amorphous SiO2 surface bearing 4.1 OH groups per nm², reaction O-H* + O-PCl2* → (O)2PCl* + HCl (later ligand exchange; following O-H* + PCl3 → O-PCl2* + HCl; the grafted P is bonded to one O of the surface), 1.45 nm² supercell / r2SCAN+rVV10 (remark: one patch of a glass that a learned potential made) / lower bound on the transition state's imaginary frequency: 79 cm-1
shorted metal-ferroelectric-metal structure of Pca2_1 Hf0.5Zr0.5O2(001) with Zr(0001) as top and bottom electrodes, 8 cation planes thick, ordered alloy, hcp Zr strained to fit the film, abrupt single-domain model, polarization counted from cubic fluorite, polarized from bottom to top, with one O moved from the film's outermost layer into the electrode at the top interface, one per 79 Å², neutral cell, planes counted from the interface that the polarization points away from / r2SCAN+rVV10 (remark: not checked against measurements; the electrode is strained by up to 6.6%; an electrode reconstructed) / density of states at the Fermi level in cation plane 7: 0.032 per eV per cation / density of states at the Fermi level in cation plane 8: 0.29 per eV per cation
amorphous GeSe2 network, reaction Ge-Se + H2S → Ge-SH + H-Se of one molecule with one Ge-Se bond, representative scissile bond of 2.39 Å, attacked Ge center 4-fold coordinated by Se, departing Se 2-fold by Ge with a bond angle of 80° / rev-vdW-DF2 on r2SCAN+rVV10 geometries (remark: the same calculation in r2SCAN+rVV10 missed its lab check on reaction energies; a learned potential made the glass) / reaction energy (from the free gas and the empty glass, negative if favourable): 0.32 eV
an O vacancy near the interface of SiO2 on Si0.75Ge0.25(001) strained to Si, 5.7 Å into the amorphous SiO2 from interface 1, total charge 0, reaction: Si-Si + HCl → Si-Cl + H-Si / RPBE (remark: one path at one site in one model; an end point may not be fully relaxed; may include a change elsewhere in the stack; more than one step, with one saddle converged; not checked against measurements) / reverse barrier: 2.34 eV
surface reaction NH* + O* → OH* + N* on the Co/Si-terminated CoSi2(110) surface / rev-vdW-DF2 (remark: not checked against measurements) / reaction energy (each species adsorbed separately): 1.45 eV
gas-phase ligand exchange Ti(CH3)2Cp2 + SiH3N(CH3)2 → Ti(N(CH3)2)(CH3)Cp2 + SiH3CH3 / ωB97X-D3(BJ) / activation entropy at 298 K and 1 bar (from separated reactants, singlet path): -241.7 J/(mol K) / zero-point contribution to the activation enthalpy (from separated reactants, singlet path): 20.7 kJ/mol
Ag_Ta substitutional defect in amorphous Ir45Ta55, mean across local environments, one per site / r2SCAN meta-GGA (remark: a learned potential made the glass) / Bader charge of Ag: -0.52 e / Bader volume of Ag: 15.9 Å³ / magnetic moment of Ag: 0 μB / distance from Ag to its nearest atom: 2.66 Å
amorphous ternary oxide containing indium and gallium in a mole ratio of 2 to 1, O atom (neighbours Ga at 1.85 Å (which has 5 O), Ga at 2.05 Å (5 O), In at 2.18 Å (6 O), In at 2.29 Å (7 O)), defect-free, melt-quenched sample 4 / HSE06 ΔSCF on r2SCAN geometries (remark: not checked against measurements; a learned potential made the glass) / core-level O 1s binding-energy shift (relative to its element's mean in the defect-free film): 0.35 eV